Computed values

| Compound | Symmetry | Case | Method | Energy at which optical absorption first reaches 10 per micrometre [eV] | Optical reflectivity at a wavelength of 589 nm [%] | Refractive index at a wavelength of 589 nm | k (589 nm) | Refractive index at a wavelength of 193 nm | k (193 nm) |
|---|---|---|---|---|---|---|---|---|---|
| Cs2MgIBr3 | Immm | at 1.5 GPa | HSE06 | 5.986 | 8.049 | 1.792 | 0.000 | 2.361 | 0.324 |
| SeOCl2 | P21/m | - | r2SCAN+D3(BJ) | 3.649 | 13.22 | 2.143 | 0.000 | 1.290 | 0.459 |
| BaCaMo2O8 | I-4 | - | r2SCAN | 4.427 | 13.46 | 2.159 | 0.000 | 2.098 | 0.621 |
| AgCuIn2S4 | I-42m | sheared by +2.25% between the [001] and [110] axes | HSE06 | 2.939 | 19.30 | 2.548 | 0.199 | 2.449 | 1.276 |